First-principles data

scandium chromite in Pnma, no. 62 was studied in r²SCAN+U with spin-orbit coupling, where its angle of spin canting equals 1.86 deg and its weak ferromagnetic moment per magnetic atom equals 0.095 Bohr magnetons.
orthorhombic lanthanum orthoferrite in Pnma, no. 62 was studied in r²SCAN+U with spin-orbit coupling, where its angle of spin canting equals 0.42 deg and its weak ferromagnetic moment per magnetic atom equals 0.034 Bohr magnetons.
orthorhombic perovskite lanthanum chromium oxide was studied in r²SCAN+U with spin-orbit coupling, where its angle of spin canting equals 0.78 deg and its weak ferromagnetic moment per magnetic atom equals 0.037 Bohr magnetons.
FeCr(BO3)2 in P2_1/c, no. 14 was studied in r²SCAN+U with spin-orbit coupling, where its angle of spin canting equals 0.70 deg and its weak ferromagnetic moment per magnetic atom equals 0.048 Bohr magnetons.
Sr2LaOsO6 in P2_1/c, no. 14 was studied in r²SCAN with spin-orbit coupling, where its angle of spin canting equals 2.97 deg and its weak ferromagnetic moment per magnetic atom equals 0.141 Bohr magnetons.